DFT results

According to rigid-ion Morse (force field), BaSrZrSnO6 in Pmmm has a bulk modulus K of 166 GPa. At the MACE-MPA-0 (machine-learned potential) level, NaLiNb$_2$O$_6$ in Cmmm shows a min. optical phonon freq. at Γ (imag. as negative) of -233.6 cm⁻¹. According to WC, GeSc$_2$Se$_2$Te$_2$ in I$\bar{4}$m2 (-1.2% isotropic strain within the (001) plane) has an average volume per atom of 24.6 A^3/atom. At the DFT (PBEsol) level, MoN in P63mc shows an electronic DOS in a window of about ±0.2 eV centered on the Fermi energy of 0.711 states/eV per atom, a mean Fermi velocity ⟨v$_F$⟩ of 3.770 10⁵ m/s and a total energy with respect to the NiAs structure type of 320.7 meV atom⁻¹.